First-principles data

- amorphous SiO2 with 4.1 OH per nm², band of the O-H stretch of hydrogen-bonded OH bonded to Si (the higher in wavenumber of 2 such; one mode per cell) at the reacting site after the step (O)2Hf(NEtMe)2* + H2O → (O)2Hf(NEtMe)(OH)* + HNEtMe (earlier: Hf(NEtMe)4 binds at O-H and loses NEtMe as HNEtMe, then the grafted group loses NEtMe as HNEtMe to another O-H), 1.5 nm² cell: DFT-PBEsol (remark: not checked against measurements; one small patch, and a learned potential made the glass; the product may have lower forms; rough, from few k-points) infrared intensity per cell, sum of the two in-plane polarizations 1900 km/mol